amorphous InGaZnO4 of low density (4.75 g/cm³), In atom (with a share of the trapped electrons; neighbours O at 2.08, 2.11, 2.14 and 2.15 Å; nearest metal In at 2.96 Å; 1.88 Å from the defect) at an O vacancy (charge 0; the missing O was bonded to 3 In; nearest metals In at 1.7 Å, In at 1.9 Å, In at 2.0 Å, Zn at 3.1 Å and Zn at 3.4 Å) / DFT (r2SCAN) (remark: a learned potential made the glass) / increase in s-electron count within the atomic sphere relative to the same atom without the defect: 0.05